Experiment gives Sb2O4 (cervantite, Pna21) a formation enthalpy of -907.5 kJ/mol (298.15 K).
Task: estimate the TPSS result for SbO2 (P42/mnm, #136) (remark: doubtful: it includes the strain energy of another functional's geometry).
Answer: E_f -1.25 eV/atom

Task: estimate the SevenNet-l3i5 (machine-learned potential) result for NaTiO2 (R-3m, #166).
Answer: atomic volume 13.2 A^3/atom